DFT results

At the DFT-HSE06 level, W on Hf's site next to Y on Hf's site in monoclinic HfO2 (space group P21/c) (charge -1, spin 1, about C1 symmetry, nucleus: Hf with 7 O at 2.04 to 2.24 Å, 3.4 Å from the atom with the most spin) shows a spin density integrated over the atom's Voronoi cell of 0.006 electrons and an atomic d spin population ρ_d (PAW sphere) of 0.005 electrons.